DFT results

Li3Ni4O7 (R3); r2SCAN+U+rVV10; formation energy -1.44 eV per atom
YbMo6S8 (P-1); r2SCAN; largest atomic moment 0.44 μB; magnetisation 0.00 T; size of the spin polarisation at Fermi level 0.0 %; lead of parallel spins over the best other order -4 meV per magnetic atom; vs experiment: YbMo6S8 (Chevrel phase, R-3): ordered moment 1.7 μB (for Yb, on Yb3+ ions only, about half of the Yb, Mössbauer spectroscopy)